w-BN in P63mc, (11-20) surface, 11.5 Å film; HSE06@PBE; VBM depth below vacuum: 7.6 eV